Calculated properties

* zinc-blende GaAs (F-43m), Ga on As's site next to Ga on As's site, charge 0, spin 1, about Cs symmetry: HSE06 (remark: the ground state is unsure) net spin on all the As atoms 0.73 electrons, net spin on all the Ga atoms 1.27 electrons
* IrSi (Pnma), K migration by the vacancy mechanism, on Si's site, paired with a vacancy of Si, axes b < a < c: r²SCAN (remark: not checked against measurements; may not be converged with the cell's size; the host rearranges differently round the pair and the lone vacancy; in the lowest pair an atom of Ir has filled the Si vacancy and left its own site empty) solute-vacancy binding energy (positive if they attract) 2.37 eV
* amorphous In-Ga-Zn oxide (In:Ga:Zn = 2:1:1), O atom (bonded to 1 In and 2 Ga; 3.89 Å from the defect) at an O vacancy holding one H (charge -1; as H on metal; the missing O was bonded to 1 In, 1 Ga and 1 Zn; nearest metals Ga at 1.5 Å, In at 1.9 Å, Zn at 2.4 Å, Ga at 3.4 Å and Ga at 3.6 Å): r²SCAN (remark: such values missed their lab check; a learned potential made the glass; it may ionize in a larger cell; metals trap two of the electrons, and in HSE06 such forms are almost never as stable as charge +1) quadrupole coupling C_Q of ¹⁷O 5.13 MHz, field-gradient asymmetry η 0.18
* N-site Hf substitutional in a freestanding hexagonal BN sheet: dielectric-dependent range-separated hybrid r²SCAN (remark: a charge is only barely stable) most stable charge with Fermi level in mid gap 0.00 e, highest stable charge 2 e, lowest stable charge -1 e
* W(NtBu)2(NMe2)2 adsorbed on bare wurtzite ZnO(10-10), molecular adsorbate, areal density 0.54 nm⁻²: r²SCAN+rVV10 net Bader charge on the adsorbate 0.16 e, vacuum level shift on adsorption -0.87 eV
* aqueous oxidation of the Si-H bond of SiH(CH3)2-H (a cluster model of hydrogen-rich SiC or SiCO) by H2O2, 3 extra explicit waters, c(etchant) = 1 mol/L, oxidation in one step: DLPNO-CCSD(T)/CBS//B3LYP-D4 plus ωB97M-V/SMD solvation (remark: this method missed its lab check; the change with temperature is unreliable; another saddle is lower in this method) log10 of the Eyring rate per bond in s⁻¹ (80 °C, 1 mol/L of etchant) -11.0
* amorphous Ga-Zn oxide (Ga:Zn = 5:1), O atom (bonded to 2 Ga and 1 Zn; 3.12 Å from the defect) at interstitial H (charge -1; as H on metal; nearest metals Ga at 1.5 Å, Zn at 2.2 Å, Ga at 2.7 Å, Ga at 3.0 Å and Ga at 3.3 Å): LAK on r²SCAN geometries (remark: such values missed their lab check; a learned potential made the glass; usually not the lowest form at this charge; includes a lasting rearrangement of the glass) quadrupole coupling C_Q of ¹⁷O 4.38 MHz
* one adsorbed W atom on a (0001)-oriented Ti substrate compressed by 1.5% along both in-plane directions: r²SCAN+rVV10 (remark: this method missed its lab check on metal adatoms; functionals disagree on its spin) adsorption energy from the free atom (negative if bound) -5.569 eV
* amorphous indium gallium oxide with an atomic In:Ga ratio of 1:2, In atom (bonded to 5 O; 3.16 Å from the defect) at interstitial H (charge -1; as a hydroxyl; nearest metals Ga at 2.5 Å, Ga at 2.6 Å, In at 2.7 Å, In at 3.2 Å and Ga at 3.2 Å): r²SCAN (remark: not checked against measurements; a learned potential made the glass; metals trap two of the electrons, and in HSE06 such forms are almost never as stable as charge +1; without the cell's charged background, about 0.2 eV higher per unit of positive charge; with the core hole its sign may differ) initial-state In 1s binding-energy shift (relative to its element's mean in the defect-free film) 0.42 eV, initial-state In 1s binding-energy shift (relative to the same atom without the defect) -0.01 eV
* SiO$_2$(101) (α-cristobalite, 4.9 single silanols/nm²), reaction O-Ge(OEt)3* + Se(SiMe3)2 → O-Ge(OEt)2(Se(SiMe3))* + SiMe3(OEt) (ligand swap with a co-reactant; following O-H* + Ge(OEt)4 → O-Ge(OEt)3* + EtOH; the grafted Ge is bonded to one O of the surface), in-plane supercell area of 1.63 nm²: HSE06-D3(BJ)//r²SCAN+rVV10 (remark: not checked against measurements) activation barrier (from the adsorbed state) 1.49 eV, transition-state energy (relative to the separated reactants) 0.63 eV, reverse barrier (from the adsorbed products) 1.74 eV, overall barrier (largest rise from any state to a later one, desorption included) 1.49 eV
* gaseous AsF3, name: arsenic trifluoride: binary-encounter-Bethe (BEB) theory on G0W0 levels//ωB97X-D3(BJ) (remark: not checked against measurements) electron energy at the peak of the ionization cross section 106 eV
* O$_2$ on Ru(0001) with 2.9 preadsorbed PF$_3$ per nm², in-plane cell area 1.02 nm²: rev-vdW-DF2 (remark: an adsorbed state may be short-lived) shortest bond from adsorbate O to surface Ru 1.95 Å, O-O bond length within the adsorbate 1.50 Å
* lone Sn adatom at a step of Cu(100) whose edge runs along a close-packed row: r²SCAN+rVV10 (remark: this method missed its lab check on metal adatoms) adsorption energy at the step's foot, from the free atom (negative if bound) -4.424 eV
* the reaction N2H4* → NH2NH* + H* on Rh(111) precovered with 2.5 Me-amd per nm², 1.57 nm² cell, Me-amd: N,N'-dimethylacetamidinate: rev-vdW-DF2 N-H distance in the transition state (breaking bond) 1.50 Å, magnitude of the transition state's imaginary frequency (rigid slab) 982 cm-1, net Bader charge on the adsorbate in the transition state -0.02 e, zero-point correction to the forward barrier -0.23 eV
* gaseous CrCpF, name: (cyclopentadienyl)fluorochromium: binary-encounter-Bethe (BEB) theory on Hartree-Fock orbitals with an ωB97M-V threshold (remark: not checked against measurements) total electron-impact ionization cross section at 50 eV 13.0 Å², total electron-impact ionization cross section at 70 eV 14.1 Å², total electron-impact ionization cross section at 100 eV 14.2 Å², total electron-impact ionization cross section at 200 eV 11.8 Å², total electron-impact ionization cross section at 500 eV 7.27 Å², total electron-impact ionization cross section at 1000 eV 4.51 Å²
* clean Si$_{0.25}$Ge$_{0.75}$(001) (2 × 1), band of the rock of PH2 bonded to Si (one mode per cell) at the reacting site after the step PH3(g) → PH2* + H* (at the two atoms of one dimer (bare Si and bare Si)), in-plane cell area of 2.5 nm²: PBEsol (remark: not checked against measurements; the product may have lower forms; rough, from few k-points) infrared intensity (per cell, summed over both in-plane directions) 82 km/mol
* molybdenum phosphide (MoP) (P$\bar{6}$m2), vacancy-mediated migration of platinum, Mo-site substitutional–vacancy pair, vacancy also on the Mo site: r²SCAN (remark: a structure wasn't relaxed in its final electronic state) Bader charge of Pt (at the transition state) -0.41 e, magnetic moment of Pt (at the transition state) 0.03 μB, relaxation volume (at the transition state) 7.1 Å³, shortest Pt-P distance (at the transition state) 2.30 Å, shortest Pt-Mo distance (at the transition state) 2.79 Å
* ZrCp(NMe2)3 adsorbed on amorphous Al2O3 with 7.2 F per nm², molecular adsorbate, areal density 0.45 nm⁻²: HSE06-D3//r²SCAN+rVV10 (remark: not checked against measurements; one small patch, and a learned potential made the glass; the surface is metastable, as it has a lower form; a bond of the surface opens) adsorption energy (negative if bound) -2.48 eV
* Al$_7$BN$_8$ (Cm), argon interstitial defect (Ar$_{\mathrm{i}}$), ordered alloy: DD-RSH-CAM (remark: the carriers may be the host's own; a lower state may be missing; the guest may have taken a host atom's site; this method missed its lab check) transition level above valence band (+4/+3) 0.63 eV, transition level below conduction band (+4/+3) 5.26 eV, transition level above valence band (+3/+2) 1.73 eV, transition level below conduction band (+3/+2) 4.17 eV, transition level above valence band (+2/0) 3.17 eV, transition level below conduction band (+2/0) 2.72 eV
* amorphous indium gallium oxide with an atomic In:Ga ratio of 2:1, Ga atom (bonded to 5 O; 2.54 Å from the defect) at interstitial H (charge -1; as a hydroxyl; nearest metals Ga at 2.5 Å, In at 2.6 Å, In at 2.7 Å, Ga at 2.8 Å and In at 3.5 Å): LAK on r²SCAN geometries (remark: such values missed their lab check; a learned potential made the glass; it may ionize in a larger cell; metals trap two of the electrons, and in HSE06 such forms are almost never as stable as charge +1) quadrupole coupling C_Q of ⁷¹Ga -12.4 MHz
* rutile GeO$_2$ (P4$_2$/mnm), platinum interstitial defect (Pt$_{\mathrm{i}}$), at the global minimum of its migration energy profile: r²SCAN (remark: not checked against measurements) lowest principal value of the elastic dipole (positive if it expands the crystal) (charge +2, Fermi level at the valence band top) 32.6 eV, middle principal value of the elastic dipole (positive if it expands the crystal) (charge +2, Fermi level at the valence band top) 36.3 eV, highest principal value of the elastic dipole (positive if it expands the crystal) (charge +2, Fermi level at the valence band top) 47.0 eV
* amorphous oxide with a metal composition of In:Ga:Zn = 10:1:1, O atom (bonded to 4 In; 3.03 Å from the defect) at an O vacancy with one H 2.7 Å away (charge -1; as H on metal; the missing O was bonded to 3 In; the metals nearest to the vacant site are Ga at 1.6 Å, In at 2.1 Å, In at 2.1 Å, In at 2.2 Å and In at 3.9 Å): r²SCAN (remark: such values missed their lab check; a learned potential made the glass; it may ionize in a larger cell; metals trap two of the electrons, and in HSE06 such forms are almost never as stable as charge +1) quadrupole coupling C_Q of ¹⁷O 2.81 MHz, field-gradient asymmetry η 0.79
* SiH$_3$ adsorbed on Ni/Si-terminated NiSi(111) precovered with 1.9 Me-amd per nm², 1.54 nm² cell, Me-amd: N,N'-dimethylacetamidinate: rev-vdW-DF2 (remark: the layer rearranges into a higher form than its reference, and a lower one may exist; the search may have missed a lower arrangement of the layer) net Bader charge on the adsorbate -0.15 e, work function change on adsorption -0.34 eV, highest harmonic wavenumber of the adsorbate 2102 cm-1
* Al(N(CH3)2)2(CH3) adsorbed on Al-terminated γ-TiAl(110): detailed balance with unit sticking on r²SCAN+rVV10//rev-vdW-DF2 (remark: the same calculation in rev-vdW-DF2 missed its lab check on binding energies; the slab's lower magnetic state isn't used) log10 of the desorption rate constant in s⁻¹ (400 °C) -0.6
* polar o-phase (Pca21) ZrO$_2$ (100) film with 6 layers of metal ions and vacuum on both sides, polar c axis, 1×2 surface cell (51 Å²), unpassivated, 1 Ca_Zr + 1 V_O per cell, Ca in the surface cation layer: r²SCAN on r²SCAN+rVV10 geometries (remark: not checked against measurements; the doped film is only metastable) solution energy (taking up rock-salt CaO and giving off monoclinic ZrO2) -0.039 eV per Ca, change on doping in the vacuum-level step (face near the dopants minus far face) -0.70 eV
* polar orthorhombic (Pca2_1) Hf$_{0.5}$Zr$_{0.5}$O$_2$, Sr on 3.12% of cation sites, compensating O vacancies on 1.56% of O sites, uncompensated O vacancies on 3.12% of O sites, zero pressure, one Zr$_{16}$Hf$_{15}$SrO$_{61}$ SQS: r²SCAN+rVV10 volume per cation site 33.63 Å³, mean polar displacement of the anions from their fluorite sites 0.275 Å
* the second transition state in the aqueous cleavage of the Si-Si bond of SiF3-SiH2PH2 (a cluster model of phosphorus-doped silicon) by F⁻, 3 further explicit waters, etchant at 1 mol/L, associative path; at this point: Si-O forms: B3LYP-D4/C-PCM Si-Si distance (bond to the leaving group) 2.357 Å, magnitude of the imaginary frequency 71 cm-1, Si-O distance (forming bond) 2.522 Å, angle between the forming bond and the bond to the leaving group 78 degrees
* α-GaN, complex of a native nitrogen interstitial and a germanium substitutional on gallium (N$_{\mathrm{i}}$–Ge$_{\mathrm{Ga}}$), lowest-energy configuration for each charge state: DD-r²SCAN (remark: the pair may not be bound; not checked against measurements) lowest principal value of the elastic dipole (positive if it expands the crystal) (charge +2, Fermi level at the valence band top) 12.1 eV, middle principal value of the elastic dipole (positive if it expands the crystal) (charge +2, Fermi level at the valence band top) 15.1 eV, highest principal value of the elastic dipole (positive if it expands the crystal) (charge +2, Fermi level at the valence band top) 22.8 eV
* Cl on O's site in amorphous Ga-Zn oxide (Ga:Zn = 1:1), at an O site originally bonded to Ga at 1.92 Å, Ga at 1.96 Å, Zn at 2.00 Å, Zn at 2.21 Å: HISS (remark: a learned potential made the glass; not checked against measurements; one site in one model) Fermi level, counted upwards from the conduction band minimum, at which the ion takes two electrons and parts into a neutral O vacancy and a distant ion (charge +1) 0.51 eV
* C (Fd-3m), B on C's site next to Be on C's site, in its lowest form at each charge: DD-r²SCAN (remark: the pair may not be bound) lowest principal value of the elastic dipole (positive if it expands the crystal) (charge -2, Fermi level at the valence band top) 10.5 eV, middle principal value of the elastic dipole (positive if it expands the crystal) (charge -2, Fermi level at the valence band top) 20.7 eV, highest principal value of the elastic dipole (positive if it expands the crystal) (charge -2, Fermi level at the valence band top) 20.7 eV
* B on Si's site with added H near the interface of pseudomorphic Si0.75Ge0.25 on Si(001), 7.5 Å into the Si from interface 1: r²SCAN (remark: one site in one model; a metastable level in HSE06; the passivant doesn't stay bonded at the defect; the same calculation in HSE06 missed its lab check) transition level above valence band of Si0.75Ge0.25 (-1/-2) 0.26 eV
* reactant complex of the gas-phase ligand exchange Nb((CH3)3CN)(N(CH3)2)3 + Zn(C2H5)2 → Nb((CH3)3CN)(N(CH3)2)2(C2H5) + Zn(N(CH3)2)(C2H5), calculated as a singlet: ωB97M-V//ωB97X-D3(BJ) (remark: not checked against measurements) enthalpy at 298 K relative to the separated reactants -51.3 kJ/mol